DFT results

Calculations on NaCd2AlS4 (space group I-42m) (on the lattice of AgCd2AlS4) with r2SCAN+rVV10+SOC yield a calculated smallest direct gap of 2.805 eV. With HISS, we obtain for Cd3HgZn2Te6 (space group Cm) (+2% biaxial strain in the (100) plane) a calculated smallest direct gap of 1.590 eV, an energy relative to the unstrained cell of 4.154 meV/atom and a mean in-plane stress, positive in tension of 1.007 GPa.